First-principles data

Q: What does DFT (r2SCAN) give for NaCsO₂Cl (space group #8)?
A: The lowest optical phonon at the zone centre (negative if imaginary) is 58.57 cm⁻¹.

Q: What does MACE-MPA-0 (machine-learned potential) give for ZrAlNaO₄ (space group #82)?
A: The elastic constant C44 is 24.94 GPa, the Poisson's ratio (Hill average) is 0.272, the longitudinal speed of sound in a polycrystal is 4.932 km/s, the transverse speed of sound in a polycrystal is 2.758 km/s and the elastic Debye temperature is 354.3 K.

Task: estimate the DFT (r2SCAN) result for AuCu₂ (space group #63).
Answer: density of states within about 0.2 eV of the Fermi level 0.305 states/eV per atom, Drude plasma energy (mean over directions) 8.002 eV and resistivity times mean free path, ρλ (mean over directions) 8.303 10⁻¹⁶ Ω m²

Q: What does hybrid DFT (HSE06) give for CuMoCo (space group #129) (on the lattice of TiMoCu)?
A: The calculated band gap is 0.0 eV.